Simulation summary

r2SCAN predicts that Mg2HfTi2CN4 [Immm] has a net magnetic moment of 0.00 μB/atom. r²SCAN+rVV10 gives the (100) surface of Li2MgSiTe4 [I-4] a surface energy of 0.50 J/m2.